the gas-phase dissociation n-C5H12 → CH3CHCH2CH2CH3 + H, parent molecule: pentane | r²SCAN-D4//ωB97X-D3(BJ) (remark: not checked against measurements) | 0 K bond dissociation energy: 3.91 eV
interstitial N at the coincidence interface of RuAl(110) with Ti-terminated TiN(111), one solute atom per 1.64 nm², matched at 13:21 surface cells, rotated by 11.3°, TiN strained by 1.7% and -1.2% | DFT-r2SCAN (remark: not checked against measurements; an idealized interface, with no sites tried inside the TiN) | energy of the solute at its most stable segregation site minus that at an interstitial site in bulk RuAl: -2.30 eV
W substituting for Si at the (211) twin boundary in C11b WSi2, one antisite atom per 0.85 nm² | DFT-r2SCAN (remark: not checked against measurements) | ΔW_sep per antisite atom (Rice-Wang, negative for embrittlement), antisite atom at its as-cleaved position: 0.75 eV | change in the work of separation per area (antisite atom left where the cleavage finds it): 0.14 J/m² | free-surface segregation energy from a substitutional site in bulk WSi2 (negative if bound) (antisite atom left where the cleavage finds it): -2.65 eV
Ag replacing one Si atom at a depth of 0.6 Å in Ni-terminated δ-Ni2Si(100), indexed with b < a < c | r²SCAN+rVV10 on rescaled rev-vdW-DF2 geometries (remark: the same calculation in rev-vdW-DF2 missed its lab check on pure metals; the clean slab may be magnetic) | E_f(Ag_Si) with respect to solid Ag and Si: 2.71 eV
wurtzite zinc oxide [P6_3mc], N_{i} center, charge +2, spin 1/2, about Cs symmetry, nucleus: Zn with 4 O at 1.93 to 2.15 Å, 2.88 Å from the atom with the most spin, mean of 2 alike | DFT-HSE06 (remark: this charge is never the stable one; the isotropic part lacks core polarization) | smallest-magnitude principal value of the ⁶⁷Zn hyperfine tensor: 5.31 MHz | zinc-67 hyperfine interaction along the principal axis of intermediate coupling strength: 6.06 MHz | ⁶⁷Zn A-tensor principal value (largest by magnitude): 8.68 MHz
cubic boron nitride, O_{N} center, charge 0, spin 1/2, about Td symmetry, nucleus: N with 4 B at 1.56 to 1.57 Å, 3.88 Å from the atom with the most spin, mean of 12 alike | DD-PBE0 on HSE06 geometries (remark: this charge is never the stable one; may not be the lowest state of this charge; not fully relaxed; the cell is far too small for this state) | ¹⁴N isotropic hyperfine coupling constant: 12.2 MHz | dipolar hyperfine coupling T of ¹⁴N (A∥ = A_iso + 2T): 0.01 MHz | C_Q(¹⁴N): 0.05 MHz | spin-up minus spin-down electron count in the atom's Voronoi cell: 0.004 electrons
monoclinic IGZO [P2/m], V_{Ga} center, no cation disorder, lowest-energy defect geometry at each charge | DD-r²SCAN (remark: a doubtful state; not checked against measurements) | (0/−3) transition level above the valence band: 2.15 eV | pressure dependence of the (0/-3) level above E_V, d(E_T − E_V)/dP: 0 meV/GPa | pressure coefficient of the energy separation from the (0/-3) level up to the CBM: 23 meV/GPa
reaction Ru(acac)3(g) + 3 CH3OH(g) → Ru(s) + 15/2 CH3CHO(g) + 3/2 CH2CO(g), acac: acetylacetonate | RPBE//rev-vdW-DF2 (remark: this method missed its lab check, putting depositions too far uphill) | reaction energy (electronic): 2.37 eV | Gibbs free energy change at 200 °C for gaseous reactants and products each at 1 bar: -2.67 eV | Gibbs free energy change at 300 °C for gaseous reactants and products each at 1 bar: -3.58 eV | Gibbs free energy change at 400 °C for gaseous reactants and products each at 1 bar: -4.47 eV
the reaction Ta((CH3)3CN)(N(CH3)2)2(NH2)* + H* → Ta((CH3)3CN)(N(CH3)2)(NH2)* + HN(CH3)2* on N-terminated ε-TaN(10-11) | harmonic transition-state theory on r²SCAN+rVV10//rev-vdW-DF2 (remark: the same calculation in rev-vdW-DF2 missed its lab check on barriers; a lower minimum lies just before the saddle) | log10 of the site-normalized forward rate constant in s⁻¹ at unit coverages, 200 °C: -3.2 | log10 of the site-normalized forward rate constant in s⁻¹ at unit coverages, 300 °C: 0.0 | log10 of the site-normalized forward rate constant in s⁻¹ at unit coverages, 400 °C: 2.3
a free-standing (011) film of 8 cation layers cut from polar orthorhombic (Pca21) HfO2, polar axis c, with 1 H2O taken up on each face per 37 Å² cell | r²SCAN+rVV10 (remark: the same calculation in HSE06 missed its lab check; sensitive to the arrangement of H; the k-mesh can miss a band edge) | bulk-based ionization potential (IP) of the positive polar face: 5.83 eV | IP (bulk VBM, P⁻ surface): 8.22 eV
β-silicon nitride, B_{Si}–Si_{N} center, charge +2, C1 symmetry, local vibrational mode: the 2nd highest of 2, in a phonon gap | HSE06 at r²SCAN's lattice (remark: its lab check passed, but had no case like this; may lie within the host's longitudinal optical band) | vibrational frequency in the harmonic approximation: 778 1/cm
the first intermediate in the aqueous cleavage of the Si-Si bond of Si(OH)2-Si on an edge of a ten-atom cage cut from silicon and capped with H, as on a (100) face (a cluster model of silicon) by HF, 3 further explicit waters, etchant at 1 mol/L, associative path; at this point: adduct | B3LYP-D4/C-PCM | Si–Si(leaving group) distance: 2.448 Å | Si-F bond length (entering group): 1.815 Å | new bond–leaving group bond angle: 171 °
cubic molybdenum [Im-3m], suspended (110)-oriented film, 1.12 nm in thickness,, thickness of 5 atomic planes | DFT-r2SCAN | Fermi-level DOS per atom: 0.668 states/(eV atom)
interstitial hydrogen near the interface between GeO2 and Ge(001), 4.2 Å deep in the Ge from interface 1, bonds to 2 Ge at charge +1 vs. 1 Ge at charge -1 | DFT-HSE06 (remark: one site in one model; a metastable level; its rebonding leaves an atom further out short of a bond; this method missed its lab check) | (0/-1) charge transition level above the Ge VBM: 0.33 eV | depth of the (0/-1) transition level below the Ge conduction band edge: 0.34 eV | (0/-1) charge transition level above the a-GeO2 VBM: 3.86 eV | E_CBM(a-GeO2) − ε(0/-1): 1.32 eV
3C-SiC [F-43m], Be on Si's site, charge -1, 1 unpaired electron, no free-carrier scattering, 1e20 defects/cm³, 300 K, relaxation-time approximation | HSE06 (partly with r²SCAN force constants) + T-matrix and Boltzmann transport (remark: the same calculation in r2SCAN missed its lab check on dopants that give free carriers; the defect's scattering is probably a little low; leaves out scattering by the defect's spin or reorientation; may not be converged in the phonon mesh; from a small supercell, whose images affect the defect strongly) | 50% accumulation frequency of the lattice thermal conductivity: 3.7 THz | Λ_ph at 50% cumulative κ_ph: 820 nm
the first transition state in the aqueous cleavage of the Si-N bond of Si(NH2)2F-NHSiH3 (a cluster model of silicon nitride) by OH⁻ with N(CH3)4⁺, 3 further explicit waters, etchant at 1 mol/L, its parts already together, associative path; at this point: Si-O forms and H transfer | B3LYP-D4/C-PCM | d(Si–N) for the bond to the leaving group: 1.719 Å | absolute value of the imaginary frequency: 86 1/cm | d(Si–O) of the forming bond: 2.652 Å | angle of the bond being formed to the leaving-group bond: 80 °
amorphous InZnO_x (In/Zn = 1/3), O atom (bonded to 1 In and 2 Zn; 1.50 Å from the defect) at interstitial H (charge -1; as a hydroxyl; nearest metals Zn at 2.3 Å, Zn at 2.4 Å, In at 2.7 Å, Zn at 2.7 Å and Zn at 2.8 Å) | DFT-r2SCAN (remark: not checked against measurements; a learned potential made the glass; it may ionize in a larger cell; metals trap two of the electrons, and in HSE06 such forms are almost never as stable as charge +1; without the cell's charged background, about 0.2 eV higher per unit of positive charge; with the core hole its sign may differ) | O 1s BE shift (initial state only) vs. mean O BE of the defect-free film: 0.01 eV | initial-state ΔBE(O 1s) vs. the same atom without the defect: 0.15 eV
beta-LiPb [Pm-3m], averaged over orientations, single crystal with fully diffuse surfaces | RPBE + a Boltzmann size-effect model (remark: not checked against measurements; its bulk resistivity comes from a calculation that missed its lab check; the phonons aren't converged; the lattice has imaginary phonons at 295 K in one or more functionals) | square-wire resistivity at 295 K and 5 nm linewidth: 34.4 micro-ohm cm | square-wire resistivity at 295 K and 10 nm linewidth: 24.2 micro-ohm cm | square-wire resistivity at 295 K and 20 nm linewidth: 19.4 micro-ohm cm | square-wire resistivity at 295 K and 50 nm linewidth: 16.8 micro-ohm cm
bare Si(100), with buckled dimers (p(2×2)), O atom (in C5O5W; bonded to C, and to Si of the surface) of reacted W(CO)6 (split into C5O5W (on Si) and CO (on Si)), coverage 0.85 per nm² | HSE06 ΔSCF on r²SCAN+rVV10 geometries (remark: its lab check passed, but had no case like this; other products may be lower) | O 1s XPS binding energy referred to the vacuum level of the surface before adsorption and calibrated to a single measured peak: 538.55 eV
a free-standing (111) film of 5 cation layers cut from polar orthorhombic (Pca21) ZrO2, polar axis c, bare | r²SCAN+rVV10 (remark: this method missed its lab check) | Δd_1,2/d_bulk (cation layers counted from the positive-polarization face): -0.6 % | Δd_2,3/d_bulk (cation layers counted from the positive-polarization face): 0.8 % | Δd_3,4/d_bulk (cation layers counted from the positive-polarization face): 0.6 % | Δd_4,5/d_bulk (cation layers counted from the positive-polarization face): 0.0 %
ZnO (P63mc) with In on 2.78% of the Zn sites (1.2×10²¹ cm⁻³), periodic array of neutral dopants, at the undoped r2SCAN lattice, no spin-orbit coupling | HSE06 on r²SCAN geometries (remark: this method missed its lab check) | calculated ΔE_g on doping (host-like band edges): -0.242 eV
gaseous Ge(SMe)4, name: tetrakis(methanethiolato)germane | PBE0-D3(BJ)//ωB97X-D3(BJ) (remark: not checked against measurements) | ionisation energy (vertical): 8.38 eV | adiabatic ionisation potential (AIP): 7.98 eV | EA_adiab: 0.63 eV | vertical photodetachment energy of the anion: 1.98 eV
wurtzite aluminum nitride, Ir_{Al} center, at the chemical-potential limit giving the lowest formation energy, Δμ(Ir) = 0 eV, Δμ(Al) = -2.23 eV (elemental references) | r²SCAN with HSE06 band edges (remark: not checked against measurements) | formation energy E_f of the defect with charge +2 for a Fermi level at the top of the valence band: 1.46 eV | formation energy E_f of the defect with charge +1 for a Fermi level at the top of the valence band: 3.14 eV | formation energy E_f of the defect with charge 0 for a Fermi level at the top of the valence band: 5.57 eV | formation energy E_f of the defect with charge -1 for a Fermi level at the top of the valence band: 8.88 eV | formation energy E_f of the defect with charge -2 for a Fermi level at the top of the valence band: 13.21 eV | midgap formation energy: 5.57 eV
180° domain wall on (010) in ferroelectric orthorhombic Pca2_1 Hf0.5Zr0.5O2 with Gd substituted for Hf at the wall, wall: locally Pbca with tetragonal pattern reversed and polar layers in register, cation order: alternating planes along c, charge: -1, defect position: (0, 0, 0) in nonpolar parent cell, wall area per defect: 53 Å², wall motion: O crosses cation plane | LDA on r²SCAN+rVV10 geometries (remark: not checked against measurements; uncorrected for its images' field, which can attract the wall) | E_b (wall step through the defect, easier direction): 0.793 eV | energy barrier for the domain wall to step through the defect in the harder direction: 0.851 eV | E_a for domain-wall motion past the defect (overall, easy direction): 0.844 eV | overall barrier to wall passage through the defect, higher-barrier direction: 0.888 eV
rutile TiO2/ZrO2 (001) superlattice, 1 and 3 cation planes in turn, stress-free, space group Cmmm, the ideal rutile cell's axes a ≤ b | PBEsol on r²SCAN+rVV10 geometries (remark: not checked against measurements) | average a-axis dynamical effective charge of oxygen: -2.90 e | ⟨Z*_bb⟩ of O: -2.90 e | site-averaged BEC of O along c: -3.36 e
a-In–Ga–Zn–O with cation ratio In:Ga:Zn = 1:1:2, Zn atom (bonded to 4 O; 3.58 Å from the defect) at an O vacancy (charge +2; the missing O was bonded to 1 In, 1 Ga and 2 Zn; nearest metals Zn at 1.7 Å, In at 2.3 Å, Ga at 2.5 Å, Zn at 3.1 Å and Zn at 3.3 Å) | LAK on r²SCAN geometries (remark: such values missed their lab check; a learned potential made the glass; includes a lasting rearrangement of the glass) | C_Q(⁶⁷Zn): 24.7 MHz
La-doped polar orthorhombic Hf0.5Zr0.5O2 (Pca2₁) with La on 6.25% of cation sites and charge-compensating vacancies on 1.56% of O sites, film constrained in plane to the (111) net of the polar phase, biaxially strained by +3%, own lowest-energy orientation, alloy modeled by one Hf15Zr15La2O63 SQS | r²SCAN+rVV10 | effective CN of O: 3.2 | mean bond distance of O to its bonded neighbours: 2.150 Å
8-formula-unit anatase TiO2 cell containing 2 Al_Ti and 1 oxygen vacancy (V_O), lowest arrangement found, (101) film at -2% biaxial strain, space group P-1 | DFT-PBEsol (remark: not checked against measurements; the anatase cell is partly reconstructed; functionals give different space groups; for one orientation of the dopants) | strain energy relative to the unstrained cell: 7.8 meV per formula unit | mean in-plane stress σ_∥ (tension positive): 0.1 GPa
a-In–Ga–Zn–O with cation ratio In:Ga:Zn = 3:1:2, O atom (bonded to 2 In and 2 Zn; 2.59 Å from the defect) at interstitial H (charge -1; as a hydroxyl; nearest metals Zn at 2.3 Å, Zn at 2.5 Å, In at 2.8 Å, In at 2.8 Å and Zn at 2.9 Å) | DFT-r2SCAN (remark: not checked against measurements; a learned potential made the glass; it may ionize in a larger cell; metals trap two of the electrons, and in HSE06 such forms are almost never as stable as charge +1; without the cell's charged background, about 0.2 eV higher per unit of positive charge; with the core hole its sign may differ) | O 1s BE shift (initial state only) vs. mean O BE of the defect-free film: 0.19 eV | initial-state ΔBE(O 1s) vs. the same atom without the defect: 0.09 eV
thermal ALD recipe for IrSi (pulse order: IrCl(CO)3, SiH2I2) on IrSi(011) with Si surface termination (b < a < c cell), doses: 10 Pa for 2 s then 100 Pa for 10 s, with 5 s purges | a mean-field microkinetic model on RPBE//rev-vdW-DF2 (worse than guessing on published processes) (remark: this model missed its lab check; growth from the precursor alone may be false; the model has no sink for the precursor's carbon, so any that stays limits growth; some by-products' volatility is assumed; no growth of IrSi; that may be false, as this functional puts deposition too far uphill; not yet steady) | net GPC (Ir, 100 °C): 0.00 atoms/nm² | net GPC (Si, 100 °C): 0.010 atoms/nm²
α-quartz silica [P3_221], S_{O}–F_{i} center, defect charge of -1 | DFT-r2SCAN (remark: such values missed their lab check; the frozen core may make Si's shifts 10 to 20% too large) | initial-state chemical shift of the silicon 2p binding energy for one atom 4.6 Å from the centre of the defect, referenced to the perfect lattice: -0.66 eV
gas-phase ion-pair formation e⁻ + Ga(OMe)3 → Ga(OMe)2⁻ + OCH3⁺ (rearranged) + e⁻ | PBE0-D3(BJ)//ωB97X-D3(BJ) (remark: not checked against measurements) | thermodynamic threshold energy at 0 K: 8.71 eV